First-principles data

* amorphous InGaZnO<sub>4</sub>, O atom (bonded to 2 In and 1 Ga; 1.52 Å from the defect) at interstitial H (charge +1; as a hydroxyl; nearest metals Ga at 2.5 Å, In at 2.6 Å, In at 2.7 Å, In at 2.9 Å and Ga at 2.9 Å): LAK on r2SCAN geometries (remark: such values missed their lab check; a learned potential made the glass; includes a lasting rearrangement of the glass) ¹⁷O quadrupolar coupling constant C_Q -2.51 MHz